compound & space group & system & functional & remark & Seebeck coefficient α for a doping density of 1e+18/cm³ at 600 K [uV/K] & Seebeck coefficient α for a doping density of 1e+19/cm³ at 600 K [uV/K] & Seebeck coefficient α for a doping density of 1e+20/cm³ at 600 K [uV/K] & Seebeck coefficient α for a doping density of 1e+21/cm³ at 600 K [uV/K] \\
\hline
AgNO$_2$ & #44 & holes in the valence band & r2SCAN+SOC & The undoped crystal's own electrons and holes change the coefficient by 10 μV/K or more up to 10¹⁸ per cm³ at 900 K, and the second set's often at heavier doping and lower temperature too. Those values hang on the gap, and on giving electrons and holes the same relaxation time. r2SCAN usually makes a gap too narrow. HSE06 gives these bands a gap of 2.65 eV & 755 & 556 & 360 & 181 \\
fibrous red P & P-1 & holes & HSE06+SOC & - & 660 & 462 & 270 & 99 \\